DFT results

| crystal | space group | system | method | WF [eV] |
|---|---|---|---|---|
| BaCaGaIr(11-20) slab | No. 160 | 8.6 Å thick | SOGGA | 2.76 |